First-principles data

MnFe4Ni3 in Pmm2 by r2SCAN (remark: doubtful: it includes the strain energy of another functional's geometry) -> formation energy from the elements 0.10 eV atom⁻¹
MnPb2 in I4/mcm by HSE06 (remark: not the ground state; doubtful: it includes the strain energy of another functional's geometry) -> formation energy from the elements 0.15 eV atom⁻¹
Mn3Pt in Pm-3m by rMS-RPBEl (remark: not the ground state; doubtful) -> formation energy from the elements -0.03 eV atom⁻¹
CaTiCl5 in C2/c by PBEsol -> formation energy from the elements -1.94 eV atom⁻¹
MgCd2Sc6Al3 in C2/m by r2SCAN+SOC -> formation energy from the elements -0.38 eV atom⁻¹
HfPo in Fm-3m by PBEsol+SOC -> formation energy from the elements 0.39 eV atom⁻¹
Nb8Ag in I4/mmm by SevenNet-0 (machine-learned potential) -> formation energy from the elements 0.09 eV atom⁻¹
ordered Mg2PdGa0.5Al0.5 in P-62m by r2SCAN -> formation energy from the elements -0.52 eV atom⁻¹